Computed values

r²SCAN ΔSCF on HSE06 geometries run on Al2O3-on-In0.5Ga0.5As heterostructure with (110) substrate orientation, In atom (bonded to 4 As at 2.65 to 2.68 Å; 2.6 Å into the In0.5Ga0.5As from the interface) in a stack (remark: atoms' shifts narrowly missed their lab check; one small model of the interface; the alloy is an ordered stand-in) finished: In 3d core-level shift with respect to the mean binding energy in the In0.5Ga0.5As interior = 0.02 eV
r²SCAN ΔSCF run on amorphous 2:1:1 indium-gallium-zinc oxide, In atom (neighbours O at 2.08, 2.15, 2.20, 2.24 and 2.26 Å; H at 1.84 Å; nearest metal Zn at 2.94 Å; 1.84 Å from the defect) at interstitial H (charge -1; as H on metal; nearest metals In at 1.8 Å, Zn at 1.9 Å, Zn at 1.9 Å, Zn at 2.3 Å and Ga at 3.2 Å) (remark: not checked against measurements; a learned potential made the glass; usually not the lowest form at this charge; without the cell's charged background, about 0.2 eV higher per unit of positive charge) finished: In 3d XPS binding energy shift vs. the mean over In atoms in the defect-free film = -0.34 eV
HSE06 ΔSCF on r²SCAN geometries run on IGZO (P2/m), tungsten at the indium position, Ga and Zn ordered in rows, charge +3, on the In site with 6 O at 2.15 to 2.21 Å, atom: In with 7 O at 2.09 to 2.55 Å, 3.4 Å from the defect (remark: such values missed their lab check, which had only other elements) finished: In 3d BE shift referenced to the same crystallographic site in the pristine host = 1.25 eV, ΔEB(In 3d) relative to the perfect-crystal In site average = 1.23 eV
HSE06 ΔSCF on r²SCAN geometries run on amorphous In-Ga-Zn oxide (In:Ga:Zn = 3:1:2), In atom (with a share of the trapped electrons; neighbours O at 2.05, 2.10 and 2.15 Å; nearest metal In at 2.81 Å; 3.07 Å from the defect) at interstitial H (charge -1; as a hydroxyl; nearest metals In at 2.6 Å, In at 2.6 Å, Ga at 2.7 Å, Zn at 2.8 Å and In at 3.1 Å) (remark: not checked against measurements; a learned potential made the glass; it may ionize in a larger cell; metals trap two of the electrons, and in HSE06 such forms are almost never as stable as charge +1; without the cell's charged background, about 0.2 eV higher per unit of positive charge) finished: In 3d XPS binding energy shift vs. the mean over In atoms in the defect-free film = -0.65 eV